r²SCAN run on SrRhGa4 in Pmma finished: average atomic basin volume of strontium from Bader analysis = 18.8 Å³, average atomic basin volume of rhodium from Bader analysis = 20.4 Å³, average atomic basin volume of gallium from Bader analysis = 19.3 Å³
r²SCAN+U run on Cr3Ta8O24 in Pmm2 finished: average atomic basin volume of chromium from Bader analysis = 8.0 Å³, average atomic basin volume of tantalum from Bader analysis = 9.2 Å³, average atomic basin volume of oxygen from Bader analysis = 12.8 Å³